DFT results

According to r2SCAN+rVV10, Si(OEt)4 adsorbed on bare NiSi(010), in the setting Pnma, whose b is the shortest axis (coverage 0.44 per nm², intact) (remark: not checked against measurements; the thin slab distorts; the surface is metastable, as it has a lower form) has an E_ad (negative values indicate attraction to the surface) of -1.59 eV.

At the transition-state theory on r2SCAN+rVV10 level, tetrakis(dimethylamido)hafnium adsorbed on a full inhibitor layer of (diethylamino)trimethylsilane (bound by SiMe3(NEt2) → SiC7H18N* + ½ H2; 2.0 per nm²), less one molecule per cell, on bare (110) face of tungsten (1.48 nm² cell, gas at 10 Pa) (remark: not checked against measurements; with estimated vibrations) shows a log₁₀ of the equilibrium fractional surface coverage of the undissociated molecule at 250 °C, reactions excluded of -1.4.

According to r2SCAN+rVV10, the reaction SnH4(g) + H* → SnH3* + H2(g) (exchange with a surface group; the two bonds swap partners) at a surface Ge atom next to Ge on hydrogen-covered silicon (001) 2×1 surface (2.36 nm² cell) (remark: not checked against measurements) has an E_a from the adsorbed state of 1.78 eV, a ΔE_TS with reactants at infinite separation as reference of 1.56 eV, a backward barrier from the adsorbed products of 2.25 eV and a max(E_j − E_i) over all states i and later states j of the reaction path, including the desorbed state of 1.78 eV.

At the ωB97M-V//ωB97X-D3(BJ) level, gaseous CF3CF2CO (remark: not checked against measurements) shows an adiabatic electron affinity E_ea of 1.78 eV.